Calculated properties

reaction Ru(EtCp)2* → Ru(EtCp)* + (EtCp)* on Ru(0001) precovered with 3.8 CO per nm², 1.59 nm² cell | rev-vdW-DF2 (remark: this method missed its lab check on clean surfaces' barriers; the saddle is mainly another motion than the bond's breaking) | activation barrier from the adsorbed reactant 1.27 eV
amorphous phase of In-Ga-Zn-O with 2:3:1 cation stoichiometry, O atom (bonded to 1 In, 1 Ga and 2 Zn; 3.05 Å from the defect) at interstitial H (charge -1; as H on metal; nearest metals Ga at 1.6 Å, In at 1.9 Å, Ga at 2.9 Å, In at 3.3 Å and Ga at 3.4 Å) | r2SCAN (remark: such values missed their lab check; a learned potential made the glass; usually not the lowest form at this charge; includes a lasting rearrangement of the glass) | quadrupole coupling C_Q of ¹⁷O -2.51 MHz | field-gradient asymmetry η 0.74
fluorinated m-ZrO2(-111) with 18.0 F/nm², reaction Zr* + 4 F* + 4 SiCl4(g) → Zr vacancy + ZrCl4(g) + 4 SiFCl3(g) at a top Zr atom (originally bonded to 6 F; already out on the surface, 6.4 Å from its lattice site), in a rebuilt form of the surface, 1.33 nm² cell | ωB97M-V//r²SCAN+rVV10 (remark: r2SCAN+rVV10 missed its lab check on which materials etch; the surface has many rebuilt forms, and lower ones may exist; the surface is metastable, as it has a lower form) | overall reaction energy per atom removed 1.32 eV
one H atom on free-standing pristine monolayer 1H-WS2 | RPBE-D3(0) on r²SCAN+rVV10 geometries (remark: barely checked against measurements) | binding energy (at its deepest site, against the free atom, positive if bound) 0.46 eV | energy relative to ½ H2 (at its deepest site) 1.83 eV
β-phase Si3N4 (0001) surface with areal densities of 6.0 NH2/nm² and 6.0 NH/nm², band of the scissor of NH2 bonded to Si (7 modes per cell) at the reacting site before the step N-H* + HfI4 → N-HfI3* + HI, 1.5 nm² cell | r²SCAN+rVV10 (remark: not checked against measurements) | infrared intensity (per cell, field normal to the surface) 220 km/mol
sp²-bonded amorphous phase of BN, reaction B-N + HCl → B-Cl + H-N of one molecule with one B-N bond, at one 1.51 Å bond picked for a low product, with the attacked B bonded to 3 N, and the leaving N to 3 B at angles of 105° and 135° to the bond | PBE0-D3(BJ) on r²SCAN+rVV10 geometries (remark: the glass is a bond-switching model) | computed gap of the cell at Γ (before the molecule comes) 4.25 eV
fluorinated β-Ga2O3(010), with 11.6 F per nm², ligand transfer F* + PCl3 → Cl* + PFCl2, which hands Cl to a top Ga atom (originally bonded to 3 F and 2 O), 1.37 nm² cell | r²SCAN+rVV10 (remark: not checked against measurements; the surface is metastable, as it has a lower form) | adsorption energy before reaction (negative if bound) -0.86 eV | reaction energy (from the separated reactants to the separated products) -0.54 eV | reaction energy (from the separated reactants to the adsorbed products, before desorption) -1.16 eV | desorption energy of the gaseous product 0.63 eV | reaction energy (from the separated reactants to the separated products, in the surface's lowest form found) -0.69 eV
clean Ta(110), reacted N2O (split into N2 (on Ta) and O (on Ta)), coverage 0.81 per nm² | r²SCAN on r²SCAN+rVV10 geometries (remark: other products may be lower) | work function with the adsorbate 4.56 eV